DFT results

r2SCAN run on OSc4 in Cmce, #64 finished: first moment of the normalized scandium partial phonon density of states = 191 cm^-1, first moment of the normalized oxygen partial phonon density of states = 332 cm^-1
r2SCAN run on rock-salt CNb finished: first moment of the normalized niobium partial phonon density of states = 184 cm^-1, first moment of the normalized carbon partial phonon density of states = 567 cm^-1